* TiSiC2 in Pmn21: BEEF-vdW electron band mass 0.57 m₀